Computed values

formula; symmetry; case; functional; remark; result
Ge(111), with one H on each top Ge atom; -; "etch step (*Ge)GeCl3 + Cl2(g) → *GeCl + GeCl4(g) (Cl2 breaking the last Ge-Ge back bond; once the site has reacted with 2 HCl), 1.25 nm² cell"; RPBE//r2SCAN+rVV10; "not checked against measurements; may include the relief of strain in an etched pit"; reaction energy (from the separated reactants to the separated products) -2.71 eV
tetragonal IrO2; P42/mnm, No. 136; Bi on the O site; r2SCAN meta-GGA; -; "Bader charge of Bi 1.41 e; magnetic moment of Bi 0 μB; relaxation volume 17.3 Å³; shortest Bi-O distance 2.39 Å; shortest Bi-Ir distance 2.49 Å"
Si0.5Ge0.5(100)(2×1) with one F per dimer atom; -; "etch step (*Si)GeF3 + F(g) → *Si• + GeF4(g) (F• breaking the last Ge-Si back bond, from the Ge side; once the site has reacted with 2 F2), at a site where one Ge atom starts bonded to F at 1.70, F at 1.75, F at 1.75, F at 2.28, Si at 2.37 Å, 1.22 nm² cell"; HSE06-D3(BJ)//r2SCAN+rVV10; "not checked against measurements; one random arrangement of the alloy"; reaction energy (from the separated reactants to the separated products) -2.64 eV
amorphous Hf0.5Zr0.5O2/amorphous SiO2 heterostructure; -; "O atom (bonded to 1 Si at 1.65 Å and 2 Hf at 2.09 to 2.58 Å; 3.5 Å from the defect's centre; 0.9 Å into the amorphous SiO2 from the interface) at interstitial H (charge +1; 2.0 Å into the amorphous SiO2 from the interface) in a stack"; PBEsol ΔSCF on HSE06 geometries; "atoms' shifts narrowly missed their lab check; one small model of the interface; includes this model's interface dipole; not converged with the cell's size"; "core-level O 1s binding-energy shift (relative to the mean line inside the amorphous Hf0.5Zr0.5O2 without the defect) 1.11 eV; initial-state part of the O 1s shift (relative to the mean line inside the amorphous Hf0.5Zr0.5O2 without the defect) 0.37 eV"
the reactant complex of the gas-phase protolysis Ta(NH2)Cl4 + NH3 → Ta(NH2)2Cl3 + HCl; -; singlet; ωB97M-V//ωB97X-D3(BJ); not checked against measurements; enthalpy at 298 K relative to the separated reactants -97.3 kJ/mol
amorphous SiO2 between Mo(110) electrodes with 1.8 more O per nm²; -; "O atom (bonded to 2 Si at 1.65 Å with an angle of 123°; 2.9 Å from the defect's centre; 3.3 Å into the amorphous SiO2 from the electrode's outer plane) at C on O's site (1.4 Å outside the electrode's outer plane) in a stack"; r2SCAN ΔSCF; "atoms' shifts narrowly missed their lab check; one small model of the interface; the stack has a lower, rebuilt form; the oxide's binding energies are probably too high"; core-level O 1s binding energy (from the Fermi level, calibrated to one measured line) 531.63 eV
fragmentation of adsorbed Al(C2H5)2Cl into Al(C2H5)Cl and C2H5 adspecies on Al-terminated Ni2Al3(10-11); -; -; rev-vdW-DF2; -; "Al-C distance in the transition state (breaking bond) 2.62 Å; magnitude of the transition state's imaginary frequency (rigid slab) 63 cm-1; net Bader charge on the adsorbate in the transition state -1.31 e; zero-point correction to the forward barrier 0.01 eV"
clean Mo(110) surface; -; one impact of a neutral 50 eV Ar atom, impact at 55° to the surface normal on a slab at 0 K, incoming line at perpendicular distances of 1.28 and 1.59 Å from two uppermost Mo atoms, depth positive below the highest host atom and negative above; r2SCAN molecular dynamics; one trajectory, not a mean; kinetic energy of the projectile (at 104.7 fs) 42.09 eV
gas-phase insertion ScCp2Cl + SiH2 → Sc(SiH2Cl)Cp2; -; -; PBE0-D3(BJ)//ωB97X-D3(BJ); "the same calculation in ωB97M-V missed its lab check on transition metals' reaction enthalpies; the bond is only partly broken in the product"; reaction enthalpy at 298 K -184.9 kJ/mol
Mg at the Σ11 (332)[1-10] STGB in fcc Cu; -; Cu-site substitution, solute areal density 3.34 nm⁻²; r2SCAN meta-GGA; -; "shortest Mg-Mg distance 2.53 Å; shortest Mg-Cu distance 2.64 Å; Bader charge of the Mg solute 1.51 e; expansion normal to the boundary, relative to the clean one 0.11 Å"
InGaZnO4 quenched into the amorphous state at 3 K ps⁻¹; -; "O atom (bonded to 2 Ga and 1 Zn; 2.90 Å from the defect) at an O vacancy with one H 3.6 Å away (charge -1; as H on metal; the missing O was bonded to 2 In and 1 Zn; the metals nearest to the vacant site are Zn at 1.4 Å, Ga at 1.5 Å, In at 2.4 Å, Zn at 2.9 Å and Zn at 3.5 Å)"; HSE06 on r2SCAN geometries; "such values missed their lab check; a learned potential made the glass; metals trap two of the electrons, and in HSE06 such forms are almost never as stable as charge +1"; quadrupole coupling C_Q of ¹⁷O 4.21 MHz
nitrogen ingress at the Al/Ru-terminated (110) face of RuAl; -; N overlayer of areal density 5.3 nm⁻² (4 atoms per cell), most weakly held atom penetrating from its optimal site on the surface to its optimal site no more than 2.15 Å beneath it, remainder left adsorbed; rev-vdW-DF2; not checked against measurements; "overall barrier (without zero-point energy) 1.29 eV; zero-point correction to the barrier -0.02 eV; rate prefactor (300 °C) 7.1e+12 s⁻¹"
rock-salt MgO; -; Cu on the Mg site, charge 0, spin 1/2, about D4h symmetry, nucleus: O with 5 Mg at 2.06 to 2.10 Å and 1 Cu at 2.16 Å, 2.16 Å from the atom with the most spin, mean of 4 alike; HSE06 hybrid DFT; -; net p spin on the atom (in its PAW sphere) 0.019 electrons
reaction of SiBr2F2 with HF to form SiBrF3 and HBr in the gas phase; -; -; PBE0-D3(BJ)//ωB97X-D3(BJ); the same calculation in ωB97M-V missed its lab check on activation energies; activation enthalpy at 298 K (from separated reactants, singlet path) 98.3 kJ/mol
cubic Nb; Im-3m, No. 229; under uniaxial tension along [111], all other stress components relaxed; r2SCAN meta-GGA; past the first instability in r2SCAN; "shortest Nb-Nb distance (among the unstrained crystal's neighbours, at the highest stress) 2.78 Å; longest Nb-Nb distance (among the unstrained crystal's neighbours, at the highest stress) 3.90 Å"
a-In2O3; -; "In atom (bonded to 5 O; to 6 O without the defect; 2.25 Å from the defect) at an O vacancy (charge 0; the missing O was bonded to 4 In; nearest metals In at 1.7 Å, In at 2.2 Å, In at 2.3 Å, In at 2.6 Å and In at 3.8 Å)"; r2SCAN meta-GGA; "not checked against measurements; a learned potential made the glass; it may ionize in a larger cell; includes a lasting rearrangement of the glass; with the core hole its sign may differ"; "initial-state In 1s binding-energy shift (relative to its element's mean in the defect-free film) 0.43 eV; initial-state In 1s binding-energy shift (relative to the same atom without the defect) 0.31 eV"